DFT results

| Compound | Theory | Energy from the start [eV] |
|---|---|---|
| Si: silicon with 1 N and 1 H added, and 3 Si removed, in charge state −2, structure 178d6b | PBEsol | -0.05 |